Computed values

Q: What does PET-OMat-S (machine-learned potential) give for Ce4MnFe3Si4 (space group P-4m2, no. 115)?
A: The E_form is -0.59 eV per atom.

Q: What does PET-MAD-S 1.6 (machine-learned potential) give for MgBe2N2 (space group P-3m1, no. 164)?
A: The E_form is -1.23 eV per atom.

Q: What does PET-OMat-S (machine-learned potential) give for WRu3 (space group Pmmm, no. 47)?
A: The E_form is 0.07 eV per atom.

Q: What does TPSS give for Ba3Pb3V4S16 (space group C2/m, no. 12) (remark: doubtful: it includes the strain energy of another functional's geometry)?
A: The E_form is -0.99 eV per atom.

Task: estimate the rev-vdW-DF2 result for GeZnO2 (space group P4/nmm, no. 129).
Answer: E_form -1.17 eV per atom

Q: What does MACE-MPA-0 (machine-learned potential) give for NaLaSn2O6 (space group C2/m)?
A: The E_form is -2.17 eV per atom.

Task: estimate the PET-MAD-S 1.6 (machine-learned potential) result for PbMgSe2 (space group P3m1, no. 156).
Answer: E_form -0.92 eV per atom

Task: estimate the PBE+U result for Li6MnNi2O6 (space group C2/c, no. 15).
Answer: E_form -1.78 eV per atom

Task: estimate the PBEsol+D3 result for anti-Ruddlesden-Popper Sr4Sb2O (remark: doubtful: it includes the strain energy of another functional's geometry).
Answer: E_form -1.65 eV per atom

Q: What does GGA-PBEsol give for ordered In0.875Ga0.125 (space group Cmmm, no. 65) (remark: doubtful: it includes the strain energy of another functional's geometry)?
A: The E_form is 0.03 eV per atom.

Q: What does GGA-PBE give for 4H-carborundum (started as P63mc)?
A: The E_form is -0.27 eV per atom.
When it is measured, the formation enthalpy is -66.6 kJ/mol, or -0.345 eV/atom (4H).

Q: What does GGA-PBEsol give for Cs2PdCl4 (space group P4/mmm)?
A: The E_form is -1.46 eV per atom.

Q: What does optB88-vdW give for TaWMo2Se8 (space group P3m1, no. 156) (remark: doubtful: it includes the strain energy of another functional's geometry)?
A: The E_form is -0.64 eV per atom.

Task: estimate the PET-OMAD-S (machine-learned potential) result for ordered Ga0.5Al0.5As0.5Sb0.5 (space group P3m1, no. 156).
Answer: E_form -0.23 eV per atom

Task: estimate the GGA-PBE result for FeCoGeSi (space group P21).
Answer: E_form -0.33 eV per atom

Q: What does PBE+D3(BJ) give for ordered In0.25Ga0.75Se (space group P3m1, no. 156)?
A: The E_form is -0.52 eV per atom.